Compound, Symmetry, System, Functional, Remark, Relative energy E_rel (reference: C2/m structure) [meV atom⁻¹]
GaSb2Se, C2/m, initial symmetry P-1, r²SCAN, doubtful: it relaxed to a cell whose proportions differ from the given one's by over 8%, 0.36